Simulation summary

With DFT (PBEsol), we obtain for orthorhombic Ag5CuTi4 (space group Amm2) (remark: doubtful: the cell and its end members may not have kept one structure) an E_mix (ref. Ti2Cu3 and Ti2Ag3, both I4/mmm) of 30.01 meV per atom.